DFT results

amorphous mixed oxide of indium, gallium and zinc in the atomic proportions 1:2:1, O atom (bonded to 1 In and 2 Ga; 3.93 Å from the defect) at interstitial H (charge -1; as a hydroxyl; nearest metals Zn at 2.5 Å, Zn at 2.5 Å, Zn at 2.5 Å, Ga at 3.2 Å and Ga at 3.2 Å) | r²SCAN (remark: such values missed their lab check; a learned potential made the glass; metals trap two of the electrons, and in HSE06 such forms are almost never as stable as charge +1; includes a lasting rearrangement of the glass) | quadrupole coupling C_Q of ¹⁷O 5.61 MHz | field-gradient asymmetry η 0.60
SiCl2CH3 surface species on a CoSi2(111) slab with silicon termination | rev-vdW-DF2 | shortest bond from adsorbate Si to surface Co 2.34 Å | C-H bond length within the adsorbate 1.10 Å | C-Si bond length within the adsorbate 1.88 Å | Si-Cl bond length within the adsorbate 2.12 Å
NbN (niobium mononitride) (space group Fm-3m), pure shear stress on the (110) plane in the [1-10] direction | r²SCAN (remark: in r2SCAN the structure is unstable, or nearly so, even before it's strained) | shortest Nb-N distance (among the unstrained crystal's neighbours, at the highest stress) 2.1 Å | longest Nb-N distance (among the unstrained crystal's neighbours, at the highest stress) 2.47 Å
decomposition of adsorbed Nb(N(CH3)2) to an adsorbed Nb atom and adsorbed N(CH3)2 on the Si-terminated (10-12) surface of NbSi2 | harmonic transition-state theory on rev-vdW-DF2 (remark: this method missed its lab check on barriers) | log10 of the forward rate constant in s⁻¹ (200 °C) 0.4 | log10 of the forward rate constant in s⁻¹ (300 °C) 2.4 | log10 of the forward rate constant in s⁻¹ (400 °C) 3.8
N vacancy with added F near the interface of SiO2 on the polar faces of GaN, at a depth of 1.3 Å in GaN, measured from interface 1 between its Ga face (0001) and SiO2 | HISS (remark: one site in one model; the defect moves or rebonds away from this site; includes a wider rearrangement of the stack; its rebonding leaves an atom further out short of a bond; its depth differs with its charge; not checked against measurements) | passivation reaction energy (negative if exothermic) exchanging atoms with F2 molecules (Fermi level at mid-gap of GaN) -3.49 eV | passivation reaction energy (negative if exothermic) from HF, releasing 1/2 H2 (Fermi level at mid-gap of GaN) -0.45 eV
amorphous Al2O3, reaction Al-O + H2O → Al-OH + H-O of one molecule with one Al-O bond, at one 1.78 Å bond picked as typical, with the attacked Al bonded to 5 O, and the leaving O to 3 Al at angles of 129° and 136° to the bond | transition-state theory on r2SCAN+rVV10 (remark: not checked against measurements; a learned potential made the glass; other bonds change too; may be several orders of magnitude too high; the search is unsure in glasses with a metal; includes the molecule's move from another atom, where it may react more easily; rough, as the saddle's unstable mode wasn't resolved; the attacked bond doesn't fully break; a higher saddle may lie on the way; no tunnelling or back reaction) | log10 of the rate constant in s⁻¹ (once the molecule is beside the bond, 25 °C) -11.7
fluorinated monoclinic HfO2(-111), with 18.3 F per nm², one impact of a neutral 25 eV H atom, incident along the normal, aimed at a point 0.1 Å from the highest Hf atom, on a line that passes 0.54 Å from F 1.8 Å above the top and 0.10 Å from Hf at the top, slab at 0 K, depths below the host's highest atom, negative above it | r2SCAN molecular dynamics (remark: one trajectory, not a mean) | kinetic energy of the projectile (at 5.9 fs) 20.64 eV | kinetic energy of the projectile (at 6.9 fs) 21.38 eV | kinetic energy of the projectile (at 7.9 fs) 12.43 eV | kinetic energy of the projectile (at 9 fs) 20.77 eV | kinetic energy of the projectile (at 11.9 fs) 22.60 eV | kinetic energy of the projectile (at 13.9 fs) 22.58 eV
ε-Au3In, cell chosen so that a < b | r²SCAN (remark: not checked against measurements) | ballistic conductance per area (across the (001) plane) 0.723 ×10¹⁵ S/m² | ballistic conductance per area (across the (100) plane) 0.833 ×10¹⁵ S/m² | ballistic conductance per area (across the (010) plane) 0.809 ×10¹⁵ S/m² | ballistic conductance per area (across the (110) plane) 0.843 ×10¹⁵ S/m² | ballistic conductance per area (across the (101) plane) 0.807 ×10¹⁵ S/m² | ballistic conductance per area (across the (011) plane) 0.772 ×10¹⁵ S/m²